Simulation summary

formula; space group; system; method; work function [eV]
Ru4GeSi3(110); P4/mmm; 8.3-Å-thick slab; r²SCAN; 4.9
Np2NSb(11-20); R-3m; 8.3-Å-thick slab; LDA; 3.2